compound & space group & case & functional & result \\
\hline
magnesium cobalt fluoride (MgCoF$_{6}$) & P2$_{1}$/c & - & r²SCAN+U & density 3.56 g/cm³; energy above competing phases -17 meV/atom \\
WTaNaS₄ & P2/m, no. 10 & spin polarization neglected & r2SCAN & formation energy -1.13 eV per atom \\
Li$_{2}$ZnSiSe$_{4}$ & Pc & - & r2SCAN & hole mass in the lightest direction 0.72 mₑ; hole mass in the heaviest direction 2.08 mₑ; density-of-states mass of the holes 1.89 mₑ; holes' distance to the next band at their edge 0.21 eV; holes' least distance to the next band, among the states near their edge 0.01 eV; distance from the holes' edge to the other spin's 0.00 eV \\
calcium bismuth selenide (CaBi$_{2}$Se$_{4}$) & R$\bar{3}$m & - & rev-vdW-DF2 & net magnetic moment 0.00 μB per atom \\
RbGd$_{3}$O$_{4}$F$_{2}$ & P2$_{1}$/m & - & HSE06 & volume 16.3 Å³ per atom \\
lead cadmium oxide (PbCd$_{2}$O$_{4}$) & Pbam & - & r2SCAN & volume 13.4 Å³ per atom \\
NaCaY2F9 & I4/mmm & - & r²SCAN0 & volume 13.1 Å³ per atom \\
BaAl2Te4 & Cccm & - & PBE & computed least direct gap 1.69 eV \\
La-Gd-Ni compound La$_{2}$GdNi$_{6}$ & I4$_{1}$/amd & - & r2SCAN & density 9.13 g/cm³; energy above competing phases 22 meV/atom; cohesive energy 4.70 eV/atom; states at Fermi level 0.46 per eV per atom \\
BiB$_{3}$S$_{6}$ & R3 & - & HSE06+D3 & net magnetic moment 0.00 μB per atom \\
thallium nickel chloride (Tl$_{5}$Ni$_{2}$Cl$_{9}$) & C2/m & - & r²SCAN+U & volume 27.2 Å³ per atom \\
praseodymium nickel oxide (PrNi$_{3}$O$_{6}$) & C2 & - & r2SCAN & volume 12.1 Å³ per atom \\
magnesium zinc phosphide (MgZn$_{2}$P$_{2}$) & P4$_{2}$/nmc & - & HSEsol & net magnetic moment 0.00 μB per atom \\
β-Ni$_{2}$P$_{2}$O$_{7}$ & - & - & r²SCAN+U & computed band gap 4.12 eV \\
Ta2VRu3 & P2/m & - & PBE & formation energy -0.28 eV per atom \\
Y-Co-Bi compound Y$_{6}$CoBi$_{2}$ & P$\bar{6}$2m & - & r2SCAN & mean binding energy of F in the voids 5.34 eV per atom; swelling on filling with F 2.6 %; F atoms taken up per formula unit 1; energy above rivals once filled with F 63 meV per atom; mean binding energy of the F that fills it 5.34 eV \\